First-principles data

- monoclinic HfO2 in P21/c, Sn on Hf's site, net spin 0 μB at charge 0 and 1 μB at charge -1: r²SCAN (remark: one charge is never the lowest (negative U); this method missed its lab check) acceptor level (1-/0) above Ev 4.01 eV, acceptor level (1-/0) below Ec 0.57 eV
- Mo on W's site beside a vacancy of Se in free-standing monolayer 2H-WSe2: dielectric-dependent range-separated hybrid r2SCAN (remark: such values missed their lab check) acceptor level (1-/0) above Ev 1.77 eV, acceptor level (1-/0) below Ec 0.81 eV, ε(0/-1) − E_vac -4.00 eV
- c-Si, substitutional Tl: HSE06 (remark: spin-orbit coupling matters here, and is left out; may be too deep; not checked against measurements) acceptor level (1-/0) above Ev 0.40 eV, acceptor level (1-/0) below Ec 0.74 eV [experiment: Si (Fd-3m): defect level above the valence band = 246 meV (for Tl, acceptor, optical ionization energy)]
- low quartz (SiO₂), Na in an interstitial position, total magnetization (μB): 1 for q = 0, 0 for q = -1, metastable minimum for q = -1: HSE06 (remark: one charge is never the lowest (negative U)) acceptor level (1-/0) above Ev 6.50 eV, acceptor level (1-/0) below Ec 1.32 eV
- rutile MgF₂, S substituting for F: HSE06 (remark: a charge may not be stable; the host's gap may be too narrow; not checked against measurements) triple donor level (2+/3+) above Ev 2.67 eV, triple donor level (2+/3+) below Ec 6.79 eV, double donor level (1+/2+) above Ev 2.78 eV, double donor level (1+/2+) below Ec 6.68 eV
- WO₃ in P2₁/c, No. 14, F in an interstitial position: DD-RSH-CAM (remark: a lower state may be missing; this method missed its lab check) transition level (1-/1+) above Ev 2.40 eV, transition level (1-/1+) below Ec 1.47 eV
- 2H-MoS₂ in P6₃/mmc, No. 194, Ru in an interstitial position: r2SCAN+rVV10 with HSE06 band edges (remark: a lower state may be missing; less sure for a partly filled d or f shell) transition level (0/2+) above Ev 0.41 eV, transition level (0/2+) below Ec 1.07 eV, acceptor level (1-/0) above Ev 0.82 eV, acceptor level (1-/0) below Ec 0.66 eV
- one Sb interstitial in FSG (SiOF) with 7% F, lowest-energy site per supercell, averaged over supercells: PBEsol on r2SCAN geometries (remark: not checked against measurements; the glass is a bond-switching model) triple donor level (2+/3+) above Ev 0.20 eV, double donor level (1+/2+) above Ev 1.40 eV, donor level (0/1+) above Ev 2.77 eV, acceptor level (1-/0) above Ev 4.67 eV
- InAl₇N₈ in Cm, No. 8, Ta in an interstitial position, alloy with an ordered atomic arrangement: HSE06 (remark: a lower state may be missing; spin-orbit coupling matters here, and is left out; less sure for a partly filled d or f shell; a charge may not be stable; the host's gap may be too narrow; this method missed its lab check) double donor level (1+/2+) above Ev 3.41 eV, double donor level (1+/2+) below Ec 1.14 eV, donor level (0/1+) above Ev 3.58 eV, donor level (0/1+) below Ec 0.97 eV
- cubic Sc₂O₃, As substituting for O: HSE06 (remark: an unsure finite-size correction; a charge may not be stable; the host's gap may be too narrow; not checked against measurements) transition level (4+/5+) above Ev 1.86 eV, transition level (4+/5+) below Ec 3.85 eV
- beta-Si3N4 in P63/m, P on N's site, on the N site with 3 Si neighbours at a mean 1.73 Å, net spin 1 μB at charge +1 and 0 μB at charge 0, in a metastable form at charge 0: r²SCAN (remark: one charge is never the lowest (negative U); this method missed its lab check) donor level (0/1+) above Ev 1.46 eV, donor level (0/1+) below Ec 3.53 eV
- ScAl₇N₈ in Cm, No. 8, Co in an interstitial position, alloy with an ordered atomic arrangement: DD-RSH-CAM (remark: a lower state may be missing; less sure for a partly filled d or f shell; a charge may not be stable; this method missed its lab check) triple donor level (2+/3+) above Ev 0.06 eV, triple donor level (2+/3+) below Ec 5.96 eV